Simulation summary

We ran HSE06 hybrid DFT on Re2N (P63/mmc) and found that its theoretical band-gap energy (incl. SOC) is 0.00 eV.